Calculated properties

When aqueous [Zr(C5H7O2)(OH)(H2O)4]²⁺ (pentagonal bipyramidal, singlet, ligand bound by 2 carbonyl O; ligand, in any protonation state: acetylacetonate) is calculated with B3LYP-D4/C-PCM with no outer waters, the bond length from Zr to the ligand's carbonyl O is 2.120 Å, the d(Zr–OH) is 1.919 angstrom, the shortest Zr–O_w bond distance is 2.264 angstrom and the maximum Zr–O(water) bond length is 2.320 angstrom.